Computed values

(111)-oriented KCl5 surface in P-1; r2SCAN+rVV10; surface energy: 0.14 J/m2
(221)-oriented SiClF3 surface in Cmc21; r2SCAN+rVV10; surface energy: 0.10 J/m2
(2-21)-oriented Ni7Hf3 surface in P-1, nonmagnetic calculation; DFT-r2SCAN; surface energy: 2.46 J/m2
(001)-oriented BiIn2As surface in I-42d; DFT-r2SCAN; surface energy: 0.52 J/m2
BiInS2 in P21/m, (101) surface; DFT-r2SCAN; surface energy: 0.43 J/m2
(10-12)-oriented CoAs2O6 surface in P-31m; DFT-r2SCAN; surface energy: 0.84 J/m2
(102)-oriented Cu3BiSe4 surface in I-42m; DFT-r2SCAN; surface energy: 0.28 J/m2
(001)-oriented AlGa2AsSe3 surface in Cm; r2SCAN+rVV10; surface energy: 0.64 J/m2